DFT results

| crystal | symmetry | system | method | ΔE_hydrolysis (to AsH₃) [eV per H₂O] |
|---|---|---|---|---|
| Mg₄Rh₇As₆ | No. 229 | anion: As | r²SCAN | -1.41 |
| Sc₃AsTe₂ | No. 12 | anion: As | r²SCAN | -1.19 |